First-principles data

(0001) surface of β-Si3N4 with 6.0 NH2 nm⁻² and 6.0 NH nm⁻², etch step (*N)2(*NH)SiF + HF(g) + NH3(g) → (*N)(*NH)SiF2 + *NH + NH3(g) (HF breaking the Si-N back bond (to *N), with NH3 as the proton's relay), 1.50 nm² supercell / rev-vdW-DF2//r2SCAN+rVV10 (remark: not checked against measurements; a proton is already shared or passed in the adsorbed state) / pre-reaction coadsorption energy of both molecules, negative when bound: -1.17 eV
OH-covered amorphous SiO2 (4.1 nm⁻²), etch step (*O)2SiF(OH) + HF(g) + NH3(g) → (*O)2SiF2 + H2O(g) + NH3(g) (HF replacing OH, with NH3 as the proton's relay), starting geometry around one Si atom: Si-F bond of 1.59 Å, Si-O bonds of 1.59, 1.61 and 1.63 Å, in a cell of 1.45 nm² / r2SCAN+rVV10 (remark: not checked against measurements; a proton is already shared or passed in the adsorbed state; one patch of a glass that a learned potential made; one site of one small amorphous model; the reference surface relaxed to a lower form; the surface is metastable, as it has a lower form) / pre-reaction coadsorption energy of both molecules, negative when bound: -1.74 eV
(2×1)-reconstructed Si(100) surface with each dimer atom capped by a single H, etch step (*Si)2(*SiH)SiF + HF(g) + H2O(g) → (*Si)(*SiH)SiF2 + *SiH + H2O(g) (HF breaking the Si-Si back bond, with H2O as the proton's relay; doped with As; As in place of a subsurface Si, two bonds from the site), cell area 1.18 nm² / RPBE//r2SCAN+rVV10 (remark: not checked against measurements; a state is metallic, and so sensitive to the k-mesh) / ΔE_ads of the co-adsorbed reactant pair (negative if favorable): -0.28 eV / reaction energy from separated reactants to separated products at the most favorable site found: -0.30 eV
(2×1)-reconstructed Ge(100) surface with each dimer atom capped by a single H, etch step (*Ge)2Ge(OH)2 + H2O(g) + H2O(g) → (*Ge)Ge(OH)3 + *GeH + H2O(g) (H2O breaking the Ge-Ge back bond, with a second H2O as the proton's relay; once the site has reacted with 1 H2O), cell area 1.28 nm² / RPBE//r2SCAN+rVV10 (remark: not checked against measurements) / ΔE_ads of the co-adsorbed reactant pair (negative if favorable): -0.40 eV / reaction energy from separated reactants to separated products: 0.66 eV / energy of the adsorbed products relative to the separated reactants: 0.72 eV / desorption energy E_des of the volatile product: -0.05 eV
Si0.5Ge0.5(100)-(2×1), with one H on each dimer atom, etch step (*Ge)(*Si)(*SiH)Ge(OH) + H2O(g) + H2O(g) → (*Ge)(*Si)Ge(OH)2 + *SiH2 + H2O(g) (H2O breaking the Ge-Si dimer bond, with a second H2O as the proton's relay), at the Ge that starts bonded to O at 1.81, Si at 2.40, Si at 2.48 and Ge at 2.45 Å, whose 2.48 Å bond breaks, 1.22 nm² cell / r2SCAN+rVV10 (remark: not checked against measurements; one random arrangement of the alloy) / ΔE_ads of the co-adsorbed reactant pair (negative if favorable): -1.03 eV / reaction energy from separated reactants to separated products: -0.40 eV / energy of the adsorbed products relative to the separated reactants: -0.81 eV / desorption energy E_des of the volatile product: 0.41 eV